nickel boride Ni2B (space group I4/mcm), (1 0 1) surface plane, 8.1 Å thin film / DFT-PBE / mean nearest-neighbour distance 2.049 Å / slab thickness between the outermost nuclei 6.835 Å / shortest nearest-neighbor distance 1.992 Å
palladium cobalt nickel oxide Pd2Co3NiO6 (space group C2/m), (1 0 0) surface plane, 21.4 Å thin film / DFT-PBE / mean nearest-neighbour distance 1.896 Å / slab thickness between the outermost nuclei 20.00 Å / shortest nearest-neighbor distance 1.839 Å
FeCoSi4 (space group R-3m), (11-20) surface, 7.6 Å film / DFT-PBE (remark: doubtful) / mean nearest-neighbour distance 2.313 Å / slab thickness between the outermost nuclei 5.954 Å / shortest nearest-neighbor distance 2.287 Å
ordered W0.5Mo0.5S1.5Se0.5 (space group Cm), two-dimensional structure, 1L nanosheet / r2SCAN+D3(BJ) / mean nearest-neighbour distance 2.422 Å / vertical distance between the top and bottom atoms 3.272 Å / a-axis length 3.203 Å / unit-cell parameter b 5.547 Å
TaWS2Se2 (space group Pm), two-dimensional structure, thickness of 2 layers / PBE+D3(BJ) / mean nearest-neighbour distance 2.468 Å / vertical distance between the top and bottom atoms 9.640 Å / mean spacing of neighbouring layers 6.173 Å
InSbSeTe2 (space group R3m), two-dimensional structure, 1L nanosheet / r2SCAN+D3(BJ) / mean nearest-neighbour distance 2.922 Å / vertical distance between the top and bottom atoms 6.784 Å / a-axis length 4.182 Å
Pt-Hg compound Pt3Hg (space group Pm-3m), (1 1 1) surface plane, 6.9 Å thin film / DFT-r2SCAN / mean nearest-neighbour distance 2.792 Å / slab thickness between the outermost nuclei 5.379 Å / shortest nearest-neighbor distance 2.770 Å
(0 1 0)-oriented PdSeS surface (space group P21/c), 11.5 Å thin film / DFT-PBEsol / mean nearest-neighbour distance 2.268 Å / slab thickness between the outermost nuclei 10.59 Å / shortest nearest-neighbor distance 2.083 Å
(0 1 0)-oriented ordered BiSbSe1.5Te1.5 surface (space group C2/m), 4.2 Å thin film / DFT-PBEsol / mean nearest-neighbour distance 2.686 Å / slab thickness between the outermost nuclei 4.240 Å / shortest nearest-neighbor distance 2.636 Å
(1 1 1)-oriented L12 TaCo3 surface (space group Pm-3m), 4.1 Å thin film / DFT-PBEsol / mean nearest-neighbour distance 2.420 Å / slab thickness between the outermost nuclei 1.947 Å / shortest nearest-neighbor distance 2.420 Å
Mg2SiSe6S (space group R3), two-dimensional structure, thickness of 2 layers / PBE+D3(BJ) / mean nearest-neighbour distance 2.329 Å / vertical distance between the top and bottom atoms 10.06 Å / mean spacing of neighbouring layers 6.598 Å
cesium nickel oxide Cs2NiO2 (space group I4/mmm), (1 1 0) surface plane, 6.2 Å thin film / DFT-PBEsol / mean nearest-neighbour distance 2.185 Å / slab thickness between the outermost nuclei 3.145 Å / shortest nearest-neighbor distance 1.686 Å